crystal, symmetry, method, σ_abs/V for a small spherical nanoparticle in water at λ = 400–700 nm [μm²/μm³], σ_abs/V for a small spherical nanoparticle in water at λ = 700–1350 nm [μm²/μm³]
SrLa2In3, "P4/mmm, no. 123", r2SCAN, 21, 4.6